With r2SCAN, we obtain for an N atom (bonded to 6 Ti at 2.08 to 2.23 Å; 3.0 Å from the defect's centre; 2.1 Å into the electrode from the electrode's other outer plane) at O on N's site (4.2 Å into the electrode from the electrode's outer plane) in a stack of monoclinic HfO2(010) between TiN(001) electrodes (remark: one small model of the interface; the stack has a lower, rebuilt form) a Bader charge on N in the ground state of -1.83 e.
With r2SCAN on r2SCAN+rVV10 geometries, we obtain for a surface N atom (bonded to 3 Ga, and to Si of the adsorbate; level with the adsorbate-free surface's top heavy atom) beside intact adsorbed SiF4 on clean GaN(10-10) surface (adsorbed at an areal density of 1.01/nm²) (remark: partly dissociated, with a bond stretched by over 18%) a Bader charge on N in the ground state of -1.86 e and a Bader charge of N with the core hole (hole charge included) of -1.48 e.
With r2SCAN on r2SCAN+rVV10 geometries, we obtain for an N atom (bonded to 2 C and Si, and to Al of the surface; N-C 1.50 Å, N-Si 1.82 Å, N-surface Al 2.10 Å) of intact adsorbed SiMe2(NMe2)2 on F-terminated amorphous Al2O3 (7.2 F nm⁻²) (adsorbed at an areal density of 0.90/nm²) (remark: one small patch, and a learned potential made the glass; the surface is metastable, as it has a lower form) a Bader charge on N in the ground state of -1.54 e, a Bader charge of N with the core hole (hole charge included) of -1.33 e and a Bader electron gain ΔN of the adsorbate in response to core ionization (overestimates the transferred charge) of 0.11.
Calculations on an N atom (bonded to H and 2 C, and to Cu of the surface) of intact adsorbed HNEtMe on bare (111)-oriented copper surface (adsorbed at an areal density of 1.14/nm²) with r2SCAN on r2SCAN+rVV10 geometries yield a Bader charge on N in the ground state of -1.14 e, a Bader charge of N with the core hole (hole charge included) of -1.20 e and a Bader electron gain ΔN of the adsorbate in response to core ionization (overestimates the transferred charge) of 0.41.
Calculations on an N atom (bonded to Ta of the surface) of adsorbed atomic N on bare cubic TaN(100), distorted (coverage 0.65 per nm²) with r2SCAN on r2SCAN+rVV10 geometries (remark: the thin slab distorts; the surface is metastable, as it has a lower form; a bond of the surface opens) yield a Bader charge on N in the ground state of -1.09 e, a Bader charge of N with the core hole (hole charge included) of -0.98 e and a Bader electron gain ΔN of the adsorbate in response to core ionization (overestimates the transferred charge) of 0.89.
Calculations on an N atom (in H7N3Ta; bonded to 2 H and Ta; one of 2 alike) of the adsorbed product of the step N-H* + N-Ta(NH2)4* → (N)2Ta(NH2)3* + NH3 (earlier: TaCl5 binds at N-H and loses Cl as HCl, then NH3 replaces the grafted group's Cl with NH2, releasing HCl (four times)) on AlN(10-10), with one NH2 on each top Al and one H on each top N (coverage 1.08 per nm²) with r2SCAN on r2SCAN+rVV10 geometries (remark: one NH2 had gained or lost an atom beforehand, which the equation doesn't show; the product may have lower forms) yield a Bader charge on N in the ground state of -1.39 e, a Bader charge of N with the core hole (hole charge included) of -1.26 e, a Bader electron gain ΔN of the adsorbate in response to core ionization (overestimates the transferred charge) of 0.27 and a difference between the highest and lowest initial-state N 1s shifts of like atoms of 0.06 eV.
Calculations on a complex of the B vacancy and a substitutional Si impurity at the B site in zinc-blende BN (net charge -2 e) with r2SCAN yield a Bader atomic charge at a single N site (distance to defect centre: 1.1 Å) of -2.24 e, an average Bader charge of 2 N atoms 2.1 Å from the defect center (lower-valued of 2 types at that distance) of -2.26 e, a mean net Bader charge of 2 nitrogen atoms located 2.1 Å from the center of the defect (algebraically higher of 2 site types there) of -2.20 e, a Bader atomic charge at a single B site (distance to defect centre: 2.2 Å) of 2.21 e, a ⟨q_Bader⟩ over 2 N atoms at 2.8 Å from the defect centre of -2.23 e and a ⟨q_Bader⟩ over 2 B atoms at 2.8 Å from the defect centre of 2.20 e.
Calculations on an N atom (bonded to 2 C and Hf) of intact adsorbed Hf(NEtMe)4 on clean MgO(100) surface (adsorbed at an areal density of 0.71/nm²) with r2SCAN on r2SCAN+rVV10 geometries yield a Bader charge on N in the ground state of -1.27 e, a Bader charge of N with the core hole (hole charge included) of -1.20 e and a Bader electron gain ΔN of the adsorbate in response to core ionization (overestimates the transferred charge) of 0.16.
Calculations on an N atom (in C6H18N3Ti; bonded to 2 C and Ti, and to Ge of the surface) of the adsorbed product of the step Ti(NMe2)4 → Ti(NMe2)3* + NMe2* on bare Ge(100) p(2×2) surface with tilted dimers (adsorbed at an areal density of 0.78/nm²) with r2SCAN on r2SCAN+rVV10 geometries (remark: the product may have lower forms) yield a Bader charge on N in the ground state of -1.29 e, a Bader charge of N with the core hole (hole charge included) of -1.23 e and a Bader electron gain ΔN of the adsorbate in response to core ionization (overestimates the transferred charge) of 0.37.
With r2SCAN on r2SCAN+rVV10 geometries, we obtain for an N atom (bonded to H and 2 Si, and to La of the surface) of intact adsorbed SiMe3(NHSiMe3) on clean h-La2O3(0001) surface (adsorbed at an areal density of 0.83/nm²) (remark: a little less sure, as it converged slowly) a Bader charge of N with the core hole (hole charge included) of -1.57 e and a Bader electron gain ΔN of the adsorbate in response to core ionization (overestimates the transferred charge) of 0.11.
With r2SCAN on r2SCAN+rVV10 geometries, we obtain for an N atom (bonded to H, C and N, and to W of the surface) of intact adsorbed benzotriazole on bare (110)-oriented tungsten surface (adsorbed at an areal density of 0.88/nm²) a Bader charge on N in the ground state of -0.92 e, a Bader charge of N with the core hole (hole charge included) of -1.02 e and a Bader electron gain ΔN of the adsorbate in response to core ionization (overestimates the transferred charge) of 0.77.
Calculations on an N atom (in C12H31MoN4; bonded to H, 2 C and Mo; donating an H bond to O) of reacted Mo(NtBu)2(NMe2)2 (turned into C12H31MoN4 (with H from the slab, on O)) on Si(100)-(2×1) slab with one OH at the same end of every dimer in a row and one H at the opposite end (adsorbed at an areal density of 0.42/nm²) with r2SCAN on r2SCAN+rVV10 geometries (remark: the surface is metastable, as it has a lower form; other products may be lower) yield a Bader charge on N in the ground state of -1.15 e, a Bader charge of N with the core hole (hole charge included) of -1.22 e and a Bader electron gain ΔN of the adsorbate in response to core ionization (overestimates the transferred charge) of 0.12.
Calculations on a surface N atom (bonded to 2 H and 2 Si; donating an H bond to Br; 0.1 Å below the adsorbate-free surface's top heavy atom) beside reacted HBr (split into Br (with no bond to the surface) and H (on N)) on β-Si3N4(0001) with 6.0 Si-H and 6.0 NH per nm² (adsorbed at an areal density of 0.67/nm²) with r2SCAN on r2SCAN+rVV10 geometries (remark: other products may be lower) yield a Bader charge on N in the ground state of -1.80 e and a Bader charge of N with the core hole (hole charge included) of -1.55 e.
With r2SCAN on r2SCAN+rVV10 geometries, we obtain for a surface N atom (bonded to H, and to C of the adsorbate; 2.0 Å above the adsorbate-free surface's top heavy atom) beside reacted CO (turned into CH2NO (with NH2 from the slab, on Si)) on α-cristobalite SiO2(101) with a surface NH2 density of 4.9 nm⁻² (adsorbed at an areal density of 0.61/nm²) (remark: one of several forms of this termination; the surface is metastable, as it has a lower form; other products may be lower) a Bader charge on N in the ground state of -1.27 e.
Calculations on an extra N atom in amorphous W4N (in one cell, at the most stable site, with nearby atoms W 2.03, W 2.04, W 2.05, W 2.05, W 2.16 Å away) with r2SCAN (remark: a learned potential made the glass) yield a net Bader charge of the nitrogen atom of -1.55 e, an approximate volume change per added N atom of 3.1 Å³ and a maximum host-atom displacement (W atom) of 0.29 Å.